With DD-r2SCANH, we obtain for PbCrF4 (space group C2/m) a net magnetic moment of 0.67 μB/atom.
Calculations on VC (space group P-6m2) with MACE-MPA-0 (machine-learned potential) yield a bulk modulus of 305 GPa.
With PBEsol+D3, we obtain for Cs2PbHgCl6 (space group I4/mmm) a theoretical band gap of 1.44 eV.
With EAM (force field), we obtain for PdCo2Pt5Ni2 (space group P2/m) (-2% uniaxial strain along [100]) an energy relative to the unstrained cell of 2.882 meV/atom and a uniaxial stress, positive in tension of -3.415 GPa.
With DFT (r2SCAN), we obtain for UPdSn (space group P6/mmm) a volume of 20.5 Å³/atom.
Calculations on PdAl2 (space group Fm-3m) with HISS+SOC yield a theoretical band gap of 0.00 eV.
Calculations on CaSe (space group R-3m) with MVS yield a theoretical smallest direct gap of 3.602 eV. In the lab, CaSe (NaCl structure, Fm-3m) shows a smallest direct gap of 4.9 eV (2 K, at X).
With DFT-PBEsol, we obtain for Li2CaGeSe4 (space group I-42m) a lowest optical phonon at the zone centre (negative if imaginary) of 77.76 cm⁻¹.